We ran DFT (PBEsol) on a sheet of S1 Se1 Sn1 (-0.8% in-plane biaxial strain) and found that its lowest optical phonon frequency at Γ (imaginary shown as negative) is 135.4 cm-1.